DFT results

At the PBEsol level, Hf2FeSi2 in Immm shows a formation energy of -0.9 eV atom⁻¹.
According to PBEsol, ZnMnCaF6 in P312 has a formation energy of -2.8 eV atom⁻¹.